compound, case, method, remark, result
(-111)-oriented monoclinic HfO2 after surface hydroxylation (2.3 × 10¹⁴ terminal and 2.3 × 10¹⁴ bridging OH groups/cm²), "C atom (bonded to 3 H and B, and to Hf of the surface) of intact adsorbed BMe3, coverage 0.76 per nm²", PBEsol ΔSCF on r2SCAN+rVV10 geometries, not checked against measurements, core-level C 1s binding-energy shift (relative to C bonded to 3 H and B in gaseous BMe3) -1.78 eV
"(100) surface of Si0.5Ge0.5 with each dimer capped by OH at silicon and H at germanium, the groups alternating sides along the row", "C atom (in C2H6In; bonded to 3 H and In; one of 2 alike) of the adsorbed product of the step O-H* + InMe3 → O-InMe2* + CH4, coverage 0.82 per nm²", PBEsol ΔSCF on r2SCAN+rVV10 geometries, not checked against measurements; one random arrangement of the alloy; the product may have lower forms, core-level C 1s binding-energy shift (relative to C bonded to 3 H and In in gaseous InMe3) -0.87 eV